DFT results

Compound; Space group; Case; Functional; Result
Ti2RuNi2Al5; P4/mmm; (101) surface, 5.7 Å film; GGA-PBEsol; work function 3.9 eV
Co2PdPtNi8; C2/m; -; r²SCAN; net spin moment 0.9 μB/atom